{"compound": "Nb0.8Ti0.2O2.4 on monolayer WS2", "method": "DFT (r2SCAN)", "remark": "a learned potential made the glass; this method failed its lab check", "gate dielectric density [g/cm^3]": 3.689, "insulator's high-frequency relative permittivity ε∞": 4.135}